Sr<sub>3</sub>Fe<sub>3</sub>Si<sub>2</sub>NbO<sub>14</sub> (P321), boron-on-silicon substitution, on 1 of 6 sublattice sites | hybrid DFT (HSE06) (remark: not the ground state) | substitution energy: 4.57 eV
MnAlTe<sub>4</sub> (P2/m), two-dimensional crystal, 1L | mBEEF (remark: doubtful: it includes the strain energy of another functional's geometry) | ΔH<sub>f</sub>: -0.31 eV atom⁻¹
Ga<sub>4</sub>Se<sub>3</sub>Te<sub>3</sub> (Cm), (010) surface plane, 4.0 Å thick layer | DFT (PBEsol) | ionisation energy: 5.44 eV
SiSn (Pmna), (100) surface plane, H-terminated 4.2 Å slab | DFT-LDA | conduction band minimum below the vacuum level: 3.31 eV
Y<sub>2</sub>In<sub>3</sub>Al<sub>3</sub>N<sub>8</sub> (P-4), neutral indium vacancy (site 1 of 2), relative to the pure elements, supercell of 32 atoms | hybrid DFT (HSE06) (remark: doubtful: it includes the strain energy of another functional's geometry) | formation energy: 4.56 eV
Ce<sub>2</sub>N<sub>2</sub>Se (P-3m1), (10-11) surface plane, 15.1 Å thick layer | hybrid DFT (HSE06) | ⟨d<sub>NN</sub>⟩: 2.347 Å | height difference between the highest and lowest nuclei in the film: 13.88 Å | shortest interatomic distance: 2.025 Å
Pb<sub>8</sub>Sn<sub>2</sub>S<sub>8</sub>TeSe (Amm2) | WC (remark: doubtful: it includes the strain energy of another functional's geometry) | ΔE<sub>mix</sub> vs. I4mm Pb<sub>4</sub>SnS<sub>4</sub>Se and I4mm Pb<sub>4</sub>SnS<sub>4</sub>Te: 8.052 meV atom⁻¹
wadsleyite (Mg<sub>2</sub>SiO<sub>4</sub>), carbon-on-silicon substitution, on 1 of 8 sublattice sites | DFT (r2SCAN) (remark: doubtful: the cell isn't fully relaxed) | substitution energy: 6.49 eV